Calculated properties

Calculations on Au2LaPt [C2/c] (at p = 1.5 GPa) with DFT-PBEsol yield a density of electronic states g(E) within roughly 0.2 eV on either side of the Fermi level of 0.440 states/eV per atom.
Calculations on AgPd2 [I4/mmm] with DFT-PBEsol yield a density of electronic states g(E) within roughly 0.2 eV on either side of the Fermi level of 1.150 states/eV per atom, a mean carrier speed at the Fermi energy of 3.079 10⁵ m/s, a Voigt–Reuss–Hill shear modulus of 56.36 GPa, a Hill Young's modulus EH of 152.4 GPa, an elastic tensor component C11 of 277.2 GPa and an elastic tensor component C12 of 93.53 GPa.
Calculations on AuNi3Zn [C2/c] with DFT-r2SCAN yield a density of electronic states g(E) within roughly 0.2 eV on either side of the Fermi level of 1.168 states/eV per atom.
With DFT-r2SCAN, we obtain for Au5Ag4Sb [P3m1] (at 8 GPa) a density of electronic states g(E) within roughly 0.2 eV on either side of the Fermi level of 0.244 states/eV per atom.